Computed values

Cs<sub>2</sub>SiAs<sub>2</sub> (space group Ibam, no. 72); r2SCAN+rVV10 (remark: without LO-TO splitting); highest-frequency Γ mode without LO–TO splitting: 409 cm^-1
calcite LuBO<sub>3</sub>; HSE06 (remark: without LO-TO splitting); highest-frequency Γ mode without LO–TO splitting: 1269 cm^-1